Computed values

| Compound | System | Method | Remark | Result |
|---|---|---|---|---|
| gaseous TaCl5(PH3) | name: pentachloro(phosphine)tantalum | r²SCAN-D4//ωB97X-D3(BJ) | not checked against measurements | first vertical ionization energy 9.89 eV; vertical EA 1.89 eV; adiabatic electron affinity 2.23 eV; vertical electron detachment energy of the anion 2.52 eV |
| C2H5 adsorbed on the Al-terminated Al3Ti(110) surface | - | rev-vdW-DF2 | this method missed its lab check | formation energy w.r.t. CH4(g) + H2(g) 1.19 eV |
| Y-substituted polar orthorhombic Hf0.5Zr0.5O2 with Y on 6.25% of cation sites and 1.56% of the O sites vacant to compensate it | (111) film at +1% biaxial strain, one quasi-random Hf15Zr15Y2O63 cell, lowest unconstrained path found for polarization reversal in 32 formula units | PBEsol | not checked against measurements | switching barrier E_b 31.1 meV per formula unit |
| Al(C2H5)F2 adsorbate on the Al/Ir-terminated IrAl(110) facet | - | r²SCAN+rVV10//rev-vdW-DF2 | the same calculation in rev-vdW-DF2 missed its lab check | adsorption energy E_ads (negative = bound) -2.40 eV; formation energy referenced to solid Al and gas-phase CH4, HF and H2 -3.52 eV |
| hydroxylated m-ZrO2(-111) surface (4.5 bridging OH/nm²) | MoO2Cl2 adsorbed on a full inhibitor layer of acetylacetone (enol) (bound by Hacac + OH* → C5H7O2* + H2O; 3.0 per nm²), 1.33 nm² cell | ωB97M-V//r²SCAN+rVV10 | not checked against measurements | adsorption energy of the intact molecule, negative when bound -0.94 eV |
| (100)-oriented β-ZrF4 surface | reaction Zr* + 4 F* + 3 Hacac(g) → Zr vacancy + ZrF(acac)3(g) + 3 HF(g) at a top Zr atom (originally bonded to 6 F), 1.54 nm² cell | ωB97M-V//r²SCAN+rVV10 | r2SCAN+rVV10 missed its lab check on which materials etch | overall reaction energy per atom removed 3.07 eV |
| (001)-oriented polar orthorhombic Hf0.5Zr0.5O2 (space group Pca2_1) between short-circuited titanium-terminated TiN(111) electrodes | 8 cation planes thick, ordered alloy, rock-salt TiN strained to fit the film, abrupt single-domain model, polarization counted from cubic fluorite, with 1/6 O removed for each outermost cation at its top interface, at the bottom electrode | TASK on r²SCAN+rVV10 geometries | the same calculation in r2SCAN+rVV10 missed its lab check; a band edge is near the Fermi level in r2SCAN+rVV10, so carriers may spill into the film; includes any change in the interface's bonding | change in electron Schottky barrier height on polarization reversal (P away from minus toward the electrode) 0.44 eV |
| Si0.5Ge0.5(100)-(2×1), with one H on each dimer atom | surface Ge atom (bonded to 2 H and 2 Ge; 0.1 Å above the adsorbate-free surface's top heavy atom) beside reacted SF6 (split into F4S (with no bond to the surface) and 2 × F (on Si)), coverage 0.82 per nm² | r²SCAN on r²SCAN+rVV10 geometries | one random arrangement of the alloy; other products may be lower | net Bader charge of the germanium atom in the ground state 0.60 e; Bader charge of Ge with the core hole (hole charge included) 0.40 e |